Compound & Space group & Case & Method & Remark & Result \\
\hline
Sc₄ZnS₂ & Cmcm, #63 & neutral Zn vacancy (VZn), 28-atom supercell, referenced to the pure elements & HSE06 & doubtful: it includes the strain energy of another functional's geometry & formation energy E_f 1.61 eV \\
SrAu₆Si & R3̄m, #166 & (101̄0) surface, 9.7 Å thick film & HSEsol & doubtful: it includes the strain energy of another functional's geometry & E_surf 0.62 J/m^2 \\